{"compound": "AgC2O2", "space_group": "P21/c", "method": "r2SCAN+rVV10", "average Bader charge of Ag [e]": 0.73, "average Bader charge of C [e]": 0.86, "average Bader charge of O [e]": -1.23}
{"compound": "RhPdZn6 intermetallic", "space_group": "P4/mmm", "method": "r2SCAN", "average Bader charge of Rh [e]": -0.70, "average Bader charge of Pd [e]": -0.62, "average Bader charge of Zn [e]": 0.22}
{"compound": "thallium cobalt indium fluoride (TlCoInF6)", "space_group": "C2/m", "method": "r2SCAN+U", "average Bader charge of Tl [e]": 0.90, "average Bader charge of Co [e]": 1.56, "average Bader charge of In [e]": 2.20, "average Bader charge of F [e]": -0.78}
{"compound": "yttrium zirconium oxide (YZr9O20)", "space_group": "P1", "method": "r2SCAN", "average Bader charge of Y [e]": 2.26, "average Bader charge of Zr [e]": 2.69, "average Bader charge of O [e]": -1.32}
{"compound": "lithium yttrium iridium oxide (LiY2IrO6)", "space_group": "P21/c", "method": "r2SCAN", "average Bader charge of Li [e]": 0.90, "average Bader charge of Y [e]": 2.25, "average Bader charge of Ir [e]": 1.95, "average Bader charge of O [e]": -1.23}
{"compound": "MgMnV4O12", "space_group": "C2", "method": "r2SCAN+U", "average Bader charge of Mg [e]": 1.78, "average Bader charge of Mn [e]": 1.67, "average Bader charge of V [e]": 2.32, "average Bader charge of O [e]": -1.06}
{"compound": "HfMn6Ga6 intermetallic", "space_group": "Imm2", "method": "r2SCAN", "average Bader charge of Hf [e]": 1.52, "average Bader charge of Mn [e]": 0.15, "average Bader charge of Ga [e]": -0.40}
{"compound": "LaMg3Ga2 intermetallic", "space_group": "C2/m", "method": "r2SCAN", "average Bader charge of La [e]": 1.38, "average Bader charge of Mg [e]": 1.31, "average Bader charge of Ga [e]": -2.65}
{"compound": "ZnC6H2O4N2·2H2O", "space_group": "P-1", "method": "r2SCAN+rVV10", "average Bader charge of Zn [e]": 1.40, "average Bader charge of C [e]": 0.97, "average Bader charge of O [e]": -1.26, "average Bader charge of N [e]": -1.31, "average Bader charge of H [e]": 0.49}
{"compound": "LaAu3Al2 intermetallic", "space_group": "Cmcm", "method": "r2SCAN", "average Bader charge of La [e]": 1.69, "average Bader charge of Au [e]": -1.80, "average Bader charge of Al [e]": 1.85}
{"compound": "Rb2NaZnBi2 intermetallic", "space_group": "Ibam", "method": "r2SCAN+rVV10", "average Bader charge of Rb [e]": 0.70, "average Bader charge of Na [e]": 0.77, "average Bader charge of Zn [e]": 0.17, "average Bader charge of Bi [e]": -1.17}
{"compound": "YbPdIn", "space_group": "P-62m", "method": "r2SCAN", "average Bader charge of Yb [e]": 1.38, "average Bader charge of Pd [e]": -1.27, "average Bader charge of In [e]": -0.11}
{"compound": "In3Ga9Al2 intermetallic", "space_group": "Immm", "method": "r2SCAN", "average Bader charge of In [e]": 0.27, "average Bader charge of Ga [e]": -0.25, "average Bader charge of Al [e]": 0.74}
{"compound": "lanthanum hafnium platinum germanide (La2HfPt3Ge4)", "space_group": "P-4m2", "method": "r2SCAN", "average Bader charge of La [e]": 1.62, "average Bader charge of Hf [e]": 1.53, "average Bader charge of Pt [e]": -1.33, "average Bader charge of Ge [e]": -0.19}
{"compound": "AcBiOSe2", "space_group": "P4/nmm", "method": "r2SCAN+rVV10", "average Bader charge of Bi [e]": 1.13, "average Bader charge of Ac [e]": 2.18, "average Bader charge of O [e]": -1.43, "average Bader charge of Se [e]": -0.94}
{"compound": "potassium copper magnesium fluoride (K2Cu3MgF12)", "space_group": "R-3m", "method": "r2SCAN", "average Bader charge of K [e]": 0.94, "average Bader charge of Cu [e]": 1.68, "average Bader charge of Mg [e]": 1.79, "average Bader charge of F [e]": -0.73}
{"compound": "Sr2AuGa3Al4 intermetallic", "space_group": "P-4m2", "method": "r2SCAN", "average Bader charge of Sr [e]": 1.35, "average Bader charge of Au [e]": -2.06, "average Bader charge of Ga [e]": -1.63, "average Bader charge of Al [e]": 1.06}
{"compound": "La5Ge3C", "space_group": "P63/mcm", "method": "r2SCAN", "average Bader charge of La [e]": 1.44, "average Bader charge of Ge [e]": -1.76, "average Bader charge of C [e]": -1.92}
{"compound": "Nb2O2F3", "space_group": "C2/c", "method": "r2SCAN", "average Bader charge of Nb [e]": 2.33, "average Bader charge of O [e]": -1.21, "average Bader charge of F [e]": -0.75}
{"compound": "Ti8Bi9", "space_group": "P4/nmm", "method": "r2SCAN", "average Bader charge of Ti [e]": 1.01, "average Bader charge of Bi [e]": -0.90}
{"compound": "Mg5InGa6 intermetallic", "space_group": "Immm", "method": "r2SCAN", "average Bader charge of Mg [e]": 1.52, "average Bader charge of In [e]": -0.39, "average Bader charge of Ga [e]": -1.20}
{"compound": "Cs2Li2PaSe4", "space_group": "C2/m", "method": "r2SCAN+rVV10", "average Bader charge of Cs [e]": 0.78, "average Bader charge of Li [e]": 0.87, "average Bader charge of Pa [e]": 2.11, "average Bader charge of Se [e]": -1.35}
{"compound": "Cu2Al3", "space_group": "R-3m", "method": "r2SCAN", "average Bader charge of Cu [e]": -1.25, "average Bader charge of Al [e]": 0.83}
{"compound": "Hf4ZnC3", "space_group": "P63/mmc", "method": "r2SCAN", "average Bader charge of Hf [e]": 1.87, "average Bader charge of Zn [e]": -1.06, "average Bader charge of C [e]": -2.14}